Mg₄ZnS₂Te₃ (Imm2); MACE-MPA-0 (machine-learned potential); Hill-averaged shear modulus GH 17.29 GPa; Young's modulus (Voigt–Reuss–Hill average) 45.75 GPa; highest Γ-point phonon frequency of the simulation cell 332.3 cm⁻¹; Poisson's ratio (Hill) 0.323; longitudinal wave velocity of the polycrystalline aggregate 4.343 km/s; S-wave velocity of the polycrystalline material 2.221 km/s